First-principles data

Crystal, Space group, System, measured, Method, Remark, Result
ScGaO3, C2/m, "temperature: 300, mass of: Sc, mass: 69.7", -, "Boltzmann equation in the hybrid HSE06, with Sc's mass set to 69.7", -, "direction-averaged lattice thermal conductivity κ_lat at 300 K from the HSE06 phonon BTE with one element's atomic mass altered 21.75 W/(m·K); largest principal value of the HSE06 BTE lattice thermal conductivity tensor at 300 K after mass substitution on one element 31.75 W/(m·K); HSE06 Boltzmann-transport lattice thermal conductivity κ_l along the poorest-conducting direction at 300 K after mass substitution on one element 15.18 W/(m·K); κ_L,max/κ_L,min at 300 K (HSE06 phonon BTE, mass of one element altered) 2.09; isotopically pure κ_lat at 300 K (orientational average, phonon BTE, HSE06, mass substitution on one element) 21.90 W/(m·K); average fractional linewidth Γ/ω at T = 300 K from the HSE06 phonon BTE with a fictitious mass for one atomic species 1.08 %"
NaBeSb, P63/mmc, -, -, DFT (r2SCAN), -, E_f -0.3 eV atom⁻¹
DyMoC2, Pnma, -, -, r2SCAN with the coupling to phonons, -, "r2SCAN electronic specific heat coefficient γ, including any spin-orbit correction 4.53 mJ/(mol K²)"
Fe5Co24, I-43m, -, -, "r2SCAN, with independent particles", -, thin-film extinction coefficient (k) at λ = 193 nm 1.48; Re(ñ) of the film at 193 nm 1.10; absorber thickness for OD = 3 at λ = 193 nm 75 nm
ErCu2Ga2, I4/mmm, -, -, DFT (r2SCAN), -, atomic volume 17 Å³ per atom
MgHgO2, R-3m, -, -, DFT (r2SCAN), -, calculated Kane energy parameter of the lowest vertical band-to-band transition 0.03 eV
HfFeGe, P-62m, -, -, DFT (r2SCAN), -, E_f -0.5 eV atom⁻¹
inverse perovskite Tm3InN, -, (211)-oriented surface, -, DFT (r2SCAN), -, surface formation energy 1.5 J/m^2
TaTe5, Cmcm, -, -, vdW-DF-cx, -, magnetic moment 0.0 μ_B/atom
SmTh3Sn12, P4/mmm, -, -, DFT (r2SCAN), 4f moments left out, magnetic moment 0.0 μ_B/atom
HgGa4Sb4Te, Cm, -, -, r2SCAN+rVV10, -, atomic volume 30 Å³ per atom
A15 trimolybdenum silicide, -, -, "density = 8.97 g/cm³ (cubic, theoretical density)", DFT (r2SCAN), -, D_calc 9.00 g/cc; E_compound − E_competing phases -63 meV per atom; atomisation energy per atom 5.72 eV atom⁻¹; DOS at E_F 0.44 per eV per atom
Ca3In2O6, Pmc21, -, -, "r2SCAN, quasi-harmonic to first order", -, r²SCAN orientation-averaged coefficient of linear thermal expansion at 300 K 10.06 10⁻⁶/K; r2SCAN average linear TEC in the range 300–1000 K 11.4 10⁻⁶/K; mode-averaged Grüneisen parameter at 300 K calculated with the r²SCAN functional 1.41; r2SCAN thermal pressure coefficient at 300 K 3.61 MPa/K
InAlN2, P3m1, -, -, Boltzmann equation in r2SCAN, -, "Wigner coherence term as a fraction of the total lattice thermal conductivity at 300 K (r2SCAN, Boltzmann transport) 0.00 %; κ_ph anisotropy (most conductive over least conductive direction) at T = 300 K in r2SCAN 1.46; κ_lat along the lowest-conductivity axis (T = 300 K, r²SCAN) 67.95 W/(m·K); mean phonon Γ/ω (r2SCAN, 300 K) 0.4 %; average κ_L at 300 K (BTE, r2SCAN) 88.60 W/(m·K)"
body-centered cubic niobium, -, -, "density = 8.57 g/cm³ (at STP), cohesive energy = 7.57 eV per atom (0 K)", DFT (r2SCAN), -, D_calc 8.57 g/cc; E_compound − E_competing phases 0 meV per atom; atomisation energy per atom 6.43 eV atom⁻¹; DOS at E_F 1.42 per eV per atom
K2NiF4-type Ba2RuO4, I4/mmm, -, -, vdW-DF-cx, -, D_calc 7.02 g/cc; E_compound − E_competing phases -23 meV per atom; DOS at E_F 0.50 per eV per atom
Bi4Te5S, R-3m, -, -, HSE06+D3, -, calculated energy band gap 0.5 eV
Sr4PtO6, R-3c, -, -, DFT (r2SCAN), -, calculated direct gap E_g^dir 2.66 eV
yttrium nickelate, Pnma, (121)-oriented surface, -, DFT (r2SCAN), -, WF 5.9 eV
Tm4RhAg, F-43m, -, -, DFT (r2SCAN), -, D_calc 10.26 g/cc; E_compound − E_competing phases -8 meV per atom; DOS at E_F 0.76 per eV per atom
Cu2CdGeTeS3, Cm, -, -, DFT (r2SCAN), -, bulk elastic modulus 69 GPa
A15 Nb3Au, -, (100)-oriented surface, -, DFT (r2SCAN), -, surface formation energy 2.3 J/m^2
ScMg8, I4/mmm, -, -, DFT (r2SCAN), -, "300 K resistivity of 8-nm-wide square nanowires from r2SCAN, corrected for spin-orbit interaction where applicable 24.1 micro-ohm cm; τ_Drude (300 K, r2SCAN, SOC-corrected where applicable) 18.3 fs; phonon-limited resistivity at 77 K from the Ziman formula (r2SCAN, including any spin-orbit correction) 1.56 micro-ohm cm; plasma frequency (r2SCAN, with any SOC correction) 4.87 eV; phonon-limited TCR at 300 K (r2SCAN, including any SOC correction) 0.371 % per K; electrical resistivity anisotropy ratio (max/min) 1.39"
FeCoB, Fmmm, -, -, DFT (r2SCAN), -, D_calc 7.87 g/cc; E_compound − E_competing phases 45 meV per atom; atomisation energy per atom 5.41 eV atom⁻¹; DOS at E_F 0.51 per eV per atom